Computed values

Within PBE0, spinel MnCr2S4 (Fd-3m) is found to have a Debye temperature θ$_{D}$ of 401 K.